DFT results

Compound  Case  Functional  Remark  Adsorption energy for molecular (undissociated) adsorption, negative if favourable [eV]
amorphous SiO<sub>2</sub> surface with an OH density of 4.1 nm⁻²  Mo(C6H6)2 adsorbed on a full inhibitor layer of (dimethylamino)trimethylsilane (bound by SiMe3(NMe2) + H* → SiC3H9* + C2H7N; 2.8 per nm²), 1.45 nm² periodic slab model  ωB97M-V//r2SCAN+rVV10  not checked against measurements; a structure isn't fully relaxed; one patch of a glass that a learned potential made; the slab has a lower form  -0.72